Computed values

Q: What does r2SCAN with semicore states give for an O atom (bonded to 1 Ga and 3 Zn at 1.87 to 2.23 Å) in amorphous mixed oxide of indium, gallium and zinc in the atomic proportions 1:1:2 (undefected host, quenched structure no. 1) (remark: such values missed their lab check; a learned potential made the glass)?
A: The nuclear quadrupole coupling constant C_Q of ¹⁷O is -3.12 MHz.

Q: What does r2SCAN give for an O atom (bonded to 3 In and 1 Zn at 2.00 to 2.22 Å) in a-InGaZnO4 obtained at a quenching rate of 270 K ps⁻¹ (undefected host, quenched structure no. 6) (remark: such values missed their lab check; a learned potential made the glass; the sign means little, as η is near 1)?
A: The nuclear quadrupole coupling constant C_Q of ¹⁷O is -1.91 MHz and the EFG tensor asymmetry is 0.90.